Relaxed structures from a DFT study of C on O's site next to F on O's site in SiO2 (P3221)

They can include metastable forms and reference structures, such as a clean host or a free molecule. Learned potentials proposed many of the starting structures, and made any amorphous part.

A periodic cell (CFO94Si48, net moment 1 μB), relaxed in HSE06:
144
Lattice="-12.2981 4.2602 0 -2.4596 -12.7805 0 7.3788 4.2602 10.8321" pbc="T T T"
Si -3.641 -6.262 0.005
Si -8.571 -6.232 0.003
Si -6.086 -2.003 0.002
Si -8.544 2.264 0.009
Si -1.141 -2.006 0.075
O -4.674 -10.467 0.484
O -9.567 -1.762 0.645
O -7.09 2.535 0.636
O -12.09 -6.031 0.718
O -7.125 -6.008 0.672
O -2.189 -6.029 0.657
O -4.636 -1.771 0.665
O -11.968 2.381 0.722
Si -3.764 -11.751 0.898
O -2.225 -11.264 0.936
O -9.597 -6.746 1.134
O -12.023 -2.519 1.138
O -7.106 -2.508 1.145
O -4.667 1.754 1.108
O -4.657 -6.758 1.151
O -2.184 -2.578 1.177
O -9.494 1.746 1.203
Si -11.031 -6.525 1.826
Si -6.106 -6.528 1.81
Si -1.17 -6.529 1.798
Si -8.556 -2.263 1.799
Si -3.638 -2.303 1.818
Si -6.1 2.002 1.792
Si -10.94 1.942 1.873
O -6.618 -7.917 2.437
O -4.176 -3.685 2.437
O -9.079 -3.64 2.446
O -1.68 0.496 2.367
O -6.622 0.62 2.427
O -11.508 -7.917 2.473
O -1.684 -7.909 2.452
O -11.423 0.555 2.522
O -10.934 -5.409 2.985
O -6.02 -5.439 2.999
O -1.079 -5.407 2.954
O -8.466 -1.152 2.964
O -3.563 -1.199 2.995
O 1.404 -1.175 3.012
O -6.008 3.097 2.97
F -3.547 -9.578 3.065
Si -7.53 -8.543 3.608
Si -9.991 -4.269 3.618
Si -5.089 -4.285 3.621
Si -0.143 -4.285 3.628
Si -7.526 -0.013 3.603
Si -2.599 -0.036 3.569
Si -9.965 4.239 3.643
Si -2.579 -8.489 3.651
O -1.068 -3.112 4.225
O -3.506 1.126 4.218
O -8.463 -7.407 4.263
O -3.501 -7.344 4.285
O -10.922 -3.135 4.28
O -6.018 -3.138 4.255
O -8.457 1.117 4.271
O 1.413 1.121 4.299
O -6.569 -0.632 4.747
O -1.636 -0.61 4.729
O -1.648 -9.156 4.774
O -9.039 -4.897 4.757
O -4.135 -4.866 4.786
O 0.727 -4.909 4.825
O -9.016 3.623 4.79
O -4.123 3.616 4.753
Si -8.526 -6.275 5.41
Si 1.292 -6.278 5.44
Si -3.593 -6.228 5.443
Si -6.072 -2.013 5.408
Si -1.122 -1.985 5.38
Si -8.513 2.237 5.43
Si -3.594 2.235 5.389
Si 1.329 2.252 5.441
O -7.065 -6.039 6.043
O 0.334 -1.755 6.026
O -9.547 -1.727 6.049
O -2.145 2.49 6.041
O -2.139 -5.985 6.083
O -4.622 -1.795 6.07
O -7.057 2.467 6.067
O 2.771 2.519 6.103
O -2.126 -2.461 6.545
O 0.302 -6.786 6.606
O -4.599 -6.746 6.59
O -7.095 -2.494 6.558
O 2.776 -2.508 6.591
O -4.598 1.747 6.559
O 0.311 1.773 6.595
O -7.066 6.027 6.58
Si -6.061 -6.5 7.215
Si -1.147 -6.504 7.248
Si -3.577 -2.264 7.205
Si -8.541 -2.227 7.204
Si 1.315 -2.245 7.21
Si -6.039 2.01 7.23
Si -1.153 2.01 7.218
Si 3.79 2.01 7.248
O 3.193 -7.85 7.848
O -4.011 -3.683 7.839
O -1.696 -7.876 7.88
O 0.77 -3.61 7.864
O -6.546 0.648 7.921
O -1.673 0.632 7.864
O 3.267 0.627 7.881
O -4.104 4.918 7.899
O -5.993 -5.344 8.337
O -1.082 -5.375 8.397
O 3.852 -5.368 8.358
O -3.526 -1.145 8.369
O 1.378 -1.118 8.361
O -1.096 3.133 8.375
O 3.885 3.103 8.43
O -5.98 3.168 8.353
Si 2.234 -8.415 9.025
Si -5.008 -4.245 8.973
Si -0.171 -4.209 9.026
Si -7.523 0.019 9.041
Si -2.617 0.016 9.017
Si 2.314 0.01 9.025
Si -5.069 4.306 9.036
Si -0.162 4.266 9.034
O 1.15 -7.3 9.501
O -5.889 -3.018 9.517
O -3.561 1.162 9.643
O -1.113 -3.066 9.651
O 3.821 -3.108 9.667
O 1.377 1.149 9.666
O -1.098 5.4 9.687
O -5.994 5.473 9.663
O -4.176 -4.888 10.196
O 0.75 -4.804 10.213
O -6.637 -0.624 10.225
O -1.7 -0.583 10.202
O 3.228 -0.619 10.194
O 0.774 3.637 10.188
O -4.17 3.654 10.208
C 5.728 3.954 10.482
Si 1.199 -6.252 10.741
Si -6.09 -2.032 10.776
Si -3.639 2.263 10.822

A periodic cell (CFO94Si48, net moment 1 μB), relaxed in HSE06:
144
Lattice="-12.2981 4.2602 0 -2.4596 -12.7805 0 7.3788 4.2602 10.8321" pbc="T T T"
Si -3.642 -6.259 0
Si -8.545 2.267 0.005
Si -1.141 -2.002 0.07
O -4.675 -10.463 0.48
O -9.568 -1.758 0.642
O -7.091 2.54 0.632
O -12.091 -6.027 0.714
O -7.126 -6.004 0.668
O -2.19 -6.026 0.652
O -4.637 -1.768 0.661
O -11.968 2.385 0.717
Si -3.765 -11.747 0.894
O -2.227 -11.259 0.932
O -4.659 -6.754 1.147
O -9.598 -6.743 1.129
O -12.024 -2.516 1.134
O -7.107 -2.503 1.141
O -4.668 1.757 1.104
O -2.184 -2.573 1.174
O -9.495 1.75 1.199
Si -11.032 -6.521 1.822
Si -6.107 -6.524 1.806
Si -1.17 -6.525 1.794
Si -8.557 -2.259 1.795
Si -3.638 -2.299 1.815
Si -6.1 2.006 1.787
Si -10.941 1.947 1.869
O -6.619 -7.912 2.433
O -1.685 -7.906 2.448
O -4.175 -3.682 2.433
O -9.079 -3.636 2.442
O -1.681 0.499 2.362
O -6.623 0.623 2.422
O -11.508 -7.914 2.469
O -11.425 0.559 2.517
O -1.08 -5.404 2.95
O -10.935 -5.405 2.981
O -6.021 -5.435 2.994
O -3.564 -1.196 2.992
O 1.403 -1.171 3.007
O -8.467 -1.148 2.961
O -6.008 3.101 2.966
F -3.548 -9.574 3.061
Si -7.53 -8.539 3.604
Si -2.58 -8.485 3.647
Si -9.991 -4.265 3.614
Si -5.089 -4.281 3.617
Si -0.145 -4.281 3.623
Si -7.527 -0.009 3.599
Si -2.6 -0.032 3.565
Si -9.966 4.243 3.639
O -6.018 -3.133 4.25
O -1.069 -3.108 4.222
O -3.506 1.13 4.214
O -8.465 -7.404 4.259
O -3.502 -7.34 4.28
O -10.922 -3.131 4.276
O -8.458 1.122 4.267
O 1.412 1.125 4.294
O -6.571 -0.627 4.743
O -1.636 -0.606 4.724
O -4.123 3.62 4.749
O -1.65 -9.151 4.771
O -9.04 -4.893 4.753
O -4.137 -4.862 4.783
O 0.727 -4.905 4.82
O -9.018 3.628 4.787
Si -8.527 -6.272 5.406
Si 1.291 -6.274 5.436
Si -3.594 -6.225 5.439
Si -6.073 -2.008 5.404
Si -1.122 -1.981 5.376
Si -8.514 2.241 5.426
Si -3.595 2.239 5.385
Si 1.328 2.256 5.437
O -7.066 -6.036 6.039
O 0.334 -1.752 6.022
O -9.548 -1.722 6.045
O -2.145 2.495 6.038
O -2.14 -5.982 6.079
O -4.623 -1.79 6.066
O -7.058 2.472 6.063
O 2.77 2.524 6.099
O -2.127 -2.456 6.541
O 0.301 -6.781 6.602
O -4.6 -6.743 6.586
O -7.096 -2.491 6.552
O 2.775 -2.504 6.588
O -4.599 1.752 6.555
O 0.31 1.776 6.591
O -7.067 6.031 6.576
Si -6.062 -6.496 7.211
Si -1.148 -6.5 7.243
Si -3.578 -2.26 7.201
Si -8.542 -2.223 7.199
Si 1.314 -2.241 7.206
Si -6.04 2.015 7.225
Si -1.153 2.014 7.214
Si 3.788 2.014 7.244
O 3.192 -7.846 7.843
O -4.011 -3.679 7.835
O -1.696 -7.872 7.876
O 0.77 -3.606 7.86
O -1.674 0.635 7.86
O 3.265 0.631 7.876
O -6.548 0.652 7.917
O -4.104 4.921 7.896
O -5.994 -5.34 8.332
O -5.981 3.172 8.349
O -1.083 -5.37 8.392
O 3.852 -5.364 8.354
O -3.527 -1.141 8.365
O 1.377 -1.114 8.357
O -1.096 3.137 8.371
O 3.884 3.108 8.425
Si 2.233 -8.411 9.021
Si -5.009 -4.241 8.969
Si -0.172 -4.205 9.021
Si -7.523 0.023 9.036
Si -2.618 0.02 9.013
Si 2.314 0.014 9.021
Si -5.07 4.31 9.032
Si -0.162 4.27 9.03
O 1.149 -7.295 9.496
O -5.89 -3.015 9.514
O -1.113 -3.061 9.646
O -3.562 1.166 9.639
O 3.82 -3.105 9.663
O 1.376 1.152 9.663
O -1.099 5.404 9.683
O -5.995 5.477 9.66
O -4.177 -4.885 10.192
O 0.748 -4.8 10.21
O -6.637 -0.62 10.221
O -1.701 -0.578 10.198
O 3.228 -0.615 10.189
O 0.774 3.641 10.183
O -4.172 3.658 10.205
C 5.727 3.958 10.477
Si 1.198 -6.249 10.737
Si -6.091 -2.028 10.772
Si -1.193 -1.968 10.831
Si -3.64 2.267 10.818
Si 1.292 2.261 10.83
